DFT results

| crystal | symmetry | case | theory | result |
|---|---|---|---|---|
| orthorhombic TiRu$_3$ | Imm2 | - | mBEEF | density of states within about 0.2 eV of the Fermi level 0.925 states/eV per atom; mean Fermi velocity 3.743 10⁵ m/s |
| HgMoF6 | P63/mmc | - | DFT-PBEsol | volume 19.7 Å³/atom |
| trigonal Fe$_9$Al$_2$Si | P$\bar{3}$m1 | - | PET-OMat-S (machine-learned potential) | volume 11.9 Å³/atom |
| trigonal ordered Hf$_{0.2}$Zr$_{0.8}$SeTe | P3m1 | ε = +3% along [1$\bar{1}$00], all other strain components zero | r2SCAN+rVV10 | density of states within about 0.4 eV of the Fermi level 0.220 states/eV per atom; energy relative to the unstrained cell 6.894 meV/atom; uniaxial stress, positive in tension 2.689 GPa |